{"compound": "hexagonal ZnO", "space_group": "P63mc, hexagonal", "system": "90° 1/3⟨1-100⟩ partial dislocation on the basal plane, Burgers vector 1/3⟨1-100⟩, line along ⟨11-20⟩, glide plane (0001), core structure: glide set, unreconstructed, dipole array with cores 15 Å apart", "method": "r²SCAN", "remark": "not checked against measurements", "lowest change in an atom's Voronoi volume from the bulk (at the O core) [%]": -4.8, "highest change in an atom's Voronoi volume from the bulk (at the O core) [%]": 7.9}
{"compound": "Ge", "space_group": "Fd-3m", "system": "Frank partial of vacancy type, Burgers vector 1/3⟨111⟩, line along ⟨110⟩, fault plane (111), lowest core structure found, dipole array with cores 16 Å apart", "method": "r²SCAN", "remark": "not checked against measurements", "lowest change in an atom's Voronoi volume from the bulk (at the core) [%]": -7.2, "highest change in an atom's Voronoi volume from the bulk (at the core) [%]": 18.4}